greenockite (CdS), +1% uniaxial strain along [1-100], other dimensions held by Stillinger-Weber (force field) → E(ε) − E(0) 0.909 meV per atom, σ (uniaxial, tension positive) 1.166 GPa
Sn4CuPd2 [R-3m, rhombohedral], +1% biaxial strain in the (11-20) plane by PET-MAD-S 1.6 (machine-learned potential) → E(ε) − E(0) 1.135 meV per atom, mean in-plane stress σ∥ (positive = tensile) 0.856 GPa
Y2O2Te [I4/mmm, tetragonal], +2% biaxial strain in the (110) plane by PET-OMat-S (machine-learned potential) → E(ε) − E(0) 7.752 meV per atom, mean in-plane stress σ∥ (positive = tensile) 3.005 GPa
Ca2Ni6SnC [R-3m], -1.2% biaxial strain in the (0001) plane by SevenNet-0 (machine-learned potential) → E(ε) − E(0) 1.715 meV per atom, mean in-plane stress σ∥ (positive = tensile) -1.495 GPa